Calculated properties

1. Ge₄Si (C2/m, #12), (100) facet, hydrogen-terminated film, 5.7 Å thick: LDA (remark: doubtful: the cell's symmetry or starting geometry may have kept it from a lower structure) E_vac − E_VBM 5.0 eV
2. NaGa₄ (I4/mmm, #139), neutral Bᵢ center, 25-atom simulation cell, Ga-rich chemical potentials: PET-OMat-S (machine-learned potential) ΔEf 2.3 eV